Relaxed structures from a DFT study of the reaction Ge-H* + AlCl3 → Ge-AlCl2* + HCl (ligand exchange on a hydrogen-ended surface) on Ge(100)-(2×1), with one H on each dimer atom

They can include metastable forms and reference structures, such as a clean host or a free molecule. Learned potentials proposed many of the starting structures, and made any amorphous part.

A slab (AlCl3Ge56H24), relaxed in r2SCAN+rVV10 with the first 32 atoms held:
84
Lattice="11.3135 0 0 0 11.3135 0 0 0 27.5" pbc="T T F"
H 3.677 0.849 6.007
H 9.331 0.846 6
H 4.808 1.98 6.007
H 10.467 1.982 6
H 0.846 3.674 6
H 6.505 3.677 6.007
H 1.982 4.811 6
H 7.637 4.808 6.007
H 3.674 6.503 6
H 9.334 6.505 6.007
H 4.811 7.639 6
H 10.465 7.637 6.007
H 0.849 9.334 6.007
H 6.503 9.331 6
H 1.98 10.465 6.007
H 7.639 10.467 6
Ge 2.828 0 6.937
Ge 8.485 0 6.937
Ge 0 2.828 6.937
Ge 5.657 2.828 6.937
Ge 2.828 5.657 6.937
Ge 8.485 5.657 6.937
Ge 0 8.485 6.937
Ge 5.657 8.485 6.937
Ge 1.414 1.414 8.352
Ge 7.071 1.414 8.352
Ge 4.243 4.243 8.352
Ge 9.899 4.243 8.352
Ge 1.414 7.071 8.352
Ge 7.071 7.071 8.352
Ge 4.243 9.899 8.352
Ge 9.899 9.899 8.352
Ge 11.289 0.021 9.757
Ge 2.809 2.848 9.759
Ge 8.506 2.806 9.755
Ge 0.023 5.634 9.759
Ge 5.635 5.681 9.757
Ge 2.85 8.464 9.755
Ge 8.462 8.508 9.76
Ge 5.679 11.291 9.76
Ge 4.244 1.413 11.088
Ge 7.067 4.238 11.081
Ge 9.899 7.071 11.086
Ge 1.418 9.903 11.081
Ge 9.891 1.409 11.25
Ge 1.416 4.241 11.253
Ge 4.247 7.079 11.25
Ge 7.071 9.898 11.259
Ge 5.662 2.823 12.45
Ge 8.482 5.652 12.443
Ge 0.004 8.488 12.443
Ge 2.833 11.308 12.45
Ge 8.469 0.01 12.725
Ge 11.31 2.816 12.702
Ge 2.84 5.66 12.701
Ge 5.646 8.501 12.724
Ge 1.491 1.329 13.992
Ge 6.974 1.495 14.03
Ge 4.326 4.165 13.992
Ge 9.808 4.298 13.989
Ge 7.11 6.961 14.002
Ge 1.358 7.162 13.989
Ge 10.008 9.859 14.002
Ge 4.16 9.995 14.03
Ge 9.076 7.892 15.113
Ge 3.336 2.32 15.244
Ge 10.837 6.132 15.229
Ge 5.093 0.562 15.284
Ge 7.956 3.351 15.277
Ge 6.182 5.101 15.284
Ge 2.304 9.012 15.278
Ge 0.555 10.786 15.285
H 5.416 0.24 16.742
H 2.946 2.71 16.679
H 8.351 2.996 16.717
H 5.8 5.482 16.718
H 11.143 5.826 16.703
H 8.805 8.165 16.685
H 2.661 8.618 16.717
H 0.176 11.167 16.72
Cl 5.844 8.599 17.173
Cl 8.37 11.126 17.167
Al 7.791 9.181 17.742
Cl 8.521 8.455 19.558

A slab (AlCl3Ge56H24), relaxed in r2SCAN+rVV10 with the first 32 atoms held:
84
Lattice="11.3135 0 0 0 11.3135 0 0 0 27.5" pbc="T T F"
H 3.677 0.849 6.007
H 9.331 0.846 6
H 4.808 1.98 6.007
H 10.467 1.982 6
H 0.846 3.674 6
H 6.505 3.677 6.007
H 1.982 4.811 6
H 7.637 4.808 6.007
H 3.674 6.503 6
H 9.334 6.505 6.007
H 4.811 7.639 6
H 10.465 7.637 6.007
H 0.849 9.334 6.007
H 6.503 9.331 6
H 1.98 10.465 6.007
H 7.639 10.467 6
Ge 2.828 0 6.937
Ge 8.485 0 6.937
Ge 0 2.828 6.937
Ge 5.657 2.828 6.937
Ge 2.828 5.657 6.937
Ge 8.485 5.657 6.937
Ge 0 8.485 6.937
Ge 5.657 8.485 6.937
Ge 1.414 1.414 8.352
Ge 7.071 1.414 8.352
Ge 4.243 4.243 8.352
Ge 9.899 4.243 8.352
Ge 1.414 7.071 8.352
Ge 7.071 7.071 8.352
Ge 4.243 9.899 8.352
Ge 9.899 9.899 8.352
Ge 11.291 0.022 9.758
Ge 8.508 2.806 9.755
Ge 2.806 2.85 9.76
Ge 0.022 5.635 9.76
Ge 5.634 5.679 9.758
Ge 2.851 8.463 9.755
Ge 8.463 8.507 9.76
Ge 5.678 11.292 9.758
Ge 4.243 1.413 11.086
Ge 7.067 4.237 11.08
Ge 9.899 7.071 11.089
Ge 1.42 9.903 11.08
Ge 9.9 1.417 11.252
Ge 1.413 4.244 11.258
Ge 4.239 7.07 11.252
Ge 7.071 9.899 11.256
Ge 2.83 -0.001 12.448
Ge 5.657 2.826 12.448
Ge 8.485 5.645 12.444
Ge 0.012 8.485 12.444
Ge 8.476 0.013 12.712
Ge 0 2.824 12.717
Ge 2.832 5.656 12.717
Ge 5.643 8.494 12.712
Ge 1.5 1.329 14.004
Ge 6.985 1.503 14.016
Ge 4.327 4.157 14.004
Ge 9.807 4.312 14.009
Ge 7.11 6.959 13.988
Ge 1.345 7.162 14.01
Ge 10.01 9.859 13.988
Ge 4.153 9.985 14.016
Ge 9.052 7.918 15.121
Ge 5.126 0.53 15.275
Ge 3.36 2.297 15.266
Ge 7.952 3.356 15.29
Ge 6.177 5.11 15.29
Ge 10.819 6.15 15.263
Ge 2.3 9.018 15.291
Ge 0.546 10.793 15.291
H 8.56 8.411 16.568
H 5.505 0.151 16.714
H 2.975 2.681 16.703
H 8.336 2.966 16.723
H 5.769 5.515 16.711
H 11.158 5.81 16.715
H 2.69 8.634 16.724
H 0.142 11.2 16.712
Al 8.949 8.025 18.285
Cl 8.454 5.983 18.387
Cl 10.994 8.512 18.382
Cl 7.579 9.405 19.058

A slab (AlCl3Ge56H24), relaxed in r2SCAN+rVV10 with the first 32 atoms held:
84
Lattice="11.3135 0 0 0 11.3135 0 0 0 27.5" pbc="T T F"
H 3.677 0.848 6.007
H 9.331 0.846 6
H 4.808 1.98 6.007
H 10.467 1.982 6
H 0.846 3.674 6
H 6.505 3.677 6.007
H 1.982 4.811 6
H 7.637 4.808 6.007
H 3.674 6.503 6
H 9.334 6.505 6.007
H 4.811 7.639 6
H 10.465 7.637 6.007
H 0.848 9.334 6.007
H 6.503 9.331 6
H 1.98 10.465 6.007
H 7.639 10.467 6
Ge 2.828 0 6.937
Ge 8.485 0 6.937
Ge 0 2.828 6.937
Ge 5.657 2.828 6.937
Ge 2.828 5.657 6.937
Ge 8.485 5.657 6.937
Ge 0 8.485 6.937
Ge 5.657 8.485 6.937
Ge 1.414 1.414 8.352
Ge 7.071 1.414 8.352
Ge 4.243 4.243 8.352
Ge 9.899 4.243 8.352
Ge 1.414 7.071 8.352
Ge 7.071 7.071 8.352
Ge 4.243 9.899 8.352
Ge 9.899 9.899 8.352
Ge 11.289 0.021 9.757
Ge 2.809 2.848 9.758
Ge 8.506 2.806 9.755
Ge 0.023 5.634 9.759
Ge 5.635 5.681 9.757
Ge 2.851 8.464 9.755
Ge 8.462 8.508 9.76
Ge 5.679 11.291 9.76
Ge 4.244 1.413 11.087
Ge 7.067 4.238 11.079
Ge 9.899 7.071 11.085
Ge 1.419 9.904 11.079
Ge 9.891 1.41 11.25
Ge 1.416 4.241 11.253
Ge 4.247 7.08 11.25
Ge 7.071 9.899 11.259
Ge 5.662 2.823 12.448
Ge 8.482 5.652 12.441
Ge 0.005 8.488 12.441
Ge 2.833 11.308 12.448
Ge 8.469 0.01 12.724
Ge 11.311 2.816 12.7
Ge 2.841 5.66 12.701
Ge 5.647 8.501 12.724
Ge 1.492 1.33 13.99
Ge 6.975 1.496 14.028
Ge 4.327 4.165 13.99
Ge 9.809 4.299 13.987
Ge 7.111 6.961 13.999
Ge 1.359 7.162 13.987
Ge 10.009 9.859 13.999
Ge 4.161 9.996 14.028
Ge 9.077 7.893 15.109
Ge 3.336 2.321 15.243
Ge 10.837 6.133 15.228
Ge 5.093 0.563 15.282
Ge 7.957 3.351 15.275
Ge 6.184 5.101 15.282
Ge 2.305 9.013 15.276
Ge 0.556 10.787 15.283
H 5.417 0.241 16.74
H 2.946 2.711 16.678
H 8.352 2.995 16.715
H 5.802 5.482 16.717
H 11.142 5.828 16.701
H 8.803 8.167 16.681
H 2.661 8.619 16.715
H 0.175 11.169 16.717
Cl 5.843 8.6 17.172
Cl 8.37 11.127 17.174
Al 7.789 9.18 17.744
Cl 8.516 8.452 19.56

A slab (AlCl2Ge56H23), relaxed in r2SCAN+rVV10 with the first 32 atoms held:
82
Lattice="11.3135 0 0 0 11.3135 0 0 0 27.5" pbc="T T F"
H 3.677 0.849 6.007
H 9.331 0.846 6
H 4.808 1.98 6.007
H 10.467 1.982 6
H 0.846 3.674 6
H 6.505 3.677 6.007
H 1.982 4.811 6
H 7.637 4.808 6.007
H 3.674 6.503 6
H 9.334 6.505 6.007
H 4.811 7.639 6
H 10.465 7.637 6.007
H 0.849 9.334 6.007
H 6.503 9.331 6
H 1.98 10.465 6.007
H 7.639 10.467 6
Ge 2.828 0 6.937
Ge 8.485 0 6.937
Ge 0 2.828 6.937
Ge 5.657 2.828 6.937
Ge 2.828 5.657 6.937
Ge 8.485 5.657 6.937
Ge 0 8.485 6.937
Ge 5.657 8.485 6.937
Ge 1.414 1.414 8.352
Ge 7.071 1.414 8.352
Ge 4.243 4.243 8.352
Ge 9.899 4.243 8.352
Ge 1.414 7.071 8.352
Ge 7.071 7.071 8.352
Ge 4.243 9.899 8.352
Ge 9.899 9.899 8.352
Ge 11.292 0.024 9.761
Ge 8.508 2.805 9.756
Ge 2.807 2.85 9.759
Ge 0.023 5.634 9.756
Ge 5.633 5.679 9.761
Ge 2.851 8.463 9.756
Ge 8.462 8.508 9.758
Ge 5.679 11.291 9.756
Ge 4.244 1.412 11.083
Ge 7.069 4.236 11.081
Ge 9.9 7.07 11.08
Ge 1.42 9.901 11.082
Ge 9.9 1.42 11.257
Ge 1.413 4.244 11.254
Ge 4.236 7.071 11.257
Ge 7.069 9.9 11.253
Ge 2.833 -0.001 12.447
Ge 5.657 2.824 12.446
Ge 8.487 5.651 12.436
Ge 0.006 8.483 12.437
Ge 8.484 0.004 12.711
Ge 0.002 2.836 12.721
Ge 2.821 5.655 12.722
Ge 5.653 8.487 12.711
Ge 1.498 1.33 14.002
Ge 6.99 1.495 14.008
Ge 4.327 4.158 14.002
Ge 9.806 4.332 14.013
Ge 7.154 6.983 13.981
Ge 1.325 7.165 14.013
Ge 9.987 9.817 13.982
Ge 4.162 9.98 14.01
Ge 5.126 0.531 15.268
Ge 3.36 2.297 15.263
Ge 7.946 3.36 15.269
Ge 6.187 5.128 15.259
Ge 10.767 6.203 15.281
Ge 8.989 7.98 15.275
Ge 2.296 9.024 15.271
Ge 0.528 10.784 15.259
H 5.505 0.156 16.711
H 2.983 2.674 16.706
H 8.327 2.984 16.709
H 5.805 5.497 16.699
H 11.137 5.833 16.728
H 2.671 8.643 16.712
H 0.158 11.167 16.699
Al 7.944 9.021 17.202
Cl 6.094 8.357 17.927
Cl 8.641 10.833 17.987

A slab (AlCl2Ge56H23), relaxed in r2SCAN+rVV10 with the first 32 atoms held:
82
Lattice="11.3135 0 0 0 11.3135 0 0 0 27.5" pbc="T T F"
H 3.677 0.848 6.007
H 9.331 0.846 6
H 4.808 1.98 6.007
H 10.467 1.982 6
H 0.846 3.674 6
H 6.505 3.677 6.007
H 1.982 4.811 6
H 7.637 4.808 6.007
H 3.674 6.503 6
H 9.334 6.505 6.007
H 4.811 7.639 6
H 10.465 7.637 6.007
H 0.848 9.334 6.007
H 6.503 9.331 6
H 1.98 10.465 6.007
H 7.639 10.467 6
Ge 2.828 0 6.937
Ge 8.485 0 6.937
Ge 0 2.828 6.937
Ge 5.657 2.828 6.937
Ge 2.828 5.657 6.937
Ge 8.485 5.657 6.937
Ge 0 8.485 6.937
Ge 5.657 8.485 6.937
Ge 1.414 1.414 8.352
Ge 7.071 1.414 8.352
Ge 4.243 4.243 8.352
Ge 9.899 4.243 8.352
Ge 1.414 7.071 8.352
Ge 7.071 7.071 8.352
Ge 4.243 9.899 8.352
Ge 9.899 9.899 8.352
Ge 11.293 0.021 9.76
Ge 8.508 2.803 9.756
Ge 2.807 2.852 9.76
Ge 0.022 5.634 9.757
Ge 5.635 5.68 9.759
Ge 2.851 8.462 9.757
Ge 8.464 8.507 9.76
Ge 5.677 11.293 9.758
Ge 4.241 1.414 11.089
Ge 7.071 4.237 11.081
Ge 9.899 7.07 11.083
Ge 1.419 9.9 11.087
Ge 9.9 1.415 11.256
Ge 1.412 4.244 11.255
Ge 4.243 7.075 11.256
Ge 7.068 9.899 11.254
Ge 5.656 2.831 12.449
Ge 8.488 5.65 12.44
Ge 0.006 8.48 12.445
Ge 2.833 11.312 12.456
Ge 8.48 0.002 12.716
Ge -0.001 2.83 12.719
Ge 2.827 5.659 12.717
Ge 5.653 8.491 12.718
Ge 1.495 1.331 14.008
Ge 6.987 1.5 14.009
Ge 4.323 4.163 14.008
Ge 9.811 4.326 14.01
Ge 7.155 6.986 13.986
Ge 1.336 7.163 14.013
Ge 9.989 9.814 13.995
Ge 4.164 9.984 14.025
Ge 5.124 0.542 15.278
Ge 3.355 2.303 15.269
Ge 7.948 3.364 15.27
Ge 6.187 5.134 15.263
Ge 10.781 6.194 15.267
Ge 9 7.957 15.272
Ge 2.299 9.022 15.284
Ge 0.528 10.784 15.271
H 5.5 0.188 16.725
H 2.981 2.681 16.712
H 8.324 2.987 16.714
H 5.818 5.513 16.706
H 11.146 5.825 16.716
H 2.665 8.642 16.727
H 0.139 11.167 16.707
Al 8.22 8.673 17.451
Cl 6.164 8.626 17.858
Cl 9.492 9.405 18.936

A slab (AlCl2Ge56H23), relaxed in r2SCAN+rVV10 with the first 32 atoms held:
82
Lattice="11.3135 0 0 0 11.3135 0 0 0 27.5" pbc="T T F"
H 3.677 0.849 6.007
H 9.331 0.846 6
H 4.808 1.98 6.007
H 10.467 1.982 6
H 0.846 3.674 6
H 6.505 3.677 6.007
H 1.982 4.811 6
H 7.637 4.808 6.007
H 3.674 6.503 6
H 9.334 6.505 6.007
H 4.811 7.639 6
H 10.465 7.637 6.007
H 0.849 9.334 6.007
H 6.503 9.331 6
H 1.98 10.465 6.007
H 7.639 10.467 6
Ge 2.828 0 6.937
Ge 8.485 0 6.937
Ge 0 2.828 6.937
Ge 5.657 2.828 6.937
Ge 2.828 5.657 6.937
Ge 8.485 5.657 6.937
Ge 0 8.485 6.937
Ge 5.657 8.485 6.937
Ge 1.414 1.414 8.352
Ge 7.071 1.414 8.352
Ge 4.243 4.243 8.352
Ge 9.899 4.243 8.352
Ge 1.414 7.071 8.352
Ge 7.071 7.071 8.352
Ge 4.243 9.899 8.352
Ge 9.899 9.899 8.352
Ge 11.292 0.022 9.759
Ge 8.508 2.804 9.756
Ge 2.806 2.85 9.759
Ge 0.023 5.635 9.756
Ge 5.634 5.68 9.758
Ge 2.851 8.463 9.756
Ge 8.462 8.508 9.758
Ge 5.678 11.293 9.757
Ge 4.241 1.413 11.086
Ge 7.069 4.237 11.078
Ge 9.9 7.071 11.081
Ge 1.42 9.903 11.084
Ge 9.899 1.415 11.255
Ge 1.414 4.244 11.254
Ge 4.241 7.074 11.254
Ge 7.068 9.901 11.253
Ge 5.655 2.83 12.444
Ge 8.486 5.651 12.434
Ge 0.007 8.482 12.44
Ge 2.832 11.312 12.452
Ge 8.481 0.002 12.714
Ge 0.001 2.829 12.715
Ge 2.828 5.658 12.714
Ge 5.652 8.491 12.715
Ge 1.495 1.33 14.004
Ge 6.985 1.5 14.004
Ge 4.325 4.163 14.003
Ge 9.812 4.327 14.001
Ge 7.154 6.986 13.98
Ge 1.337 7.163 14.007
Ge 9.987 9.815 13.991
Ge 4.162 9.984 14.019
Ge 5.123 0.541 15.27
Ge 3.355 2.303 15.262
Ge 7.949 3.366 15.261
Ge 6.188 5.134 15.257
Ge 10.783 6.192 15.258
Ge 9.001 7.955 15.265
Ge 2.298 9.021 15.278
Ge 0.528 10.783 15.268
H 5.501 0.184 16.716
H 2.978 2.682 16.704
H 8.329 2.991 16.705
H 5.819 5.517 16.699
H 11.148 5.82 16.706
H 2.669 8.638 16.718
H 0.137 11.164 16.705
Al 8.259 8.615 17.475
Cl 6.206 8.645 17.895
Cl 9.574 9.235 18.973
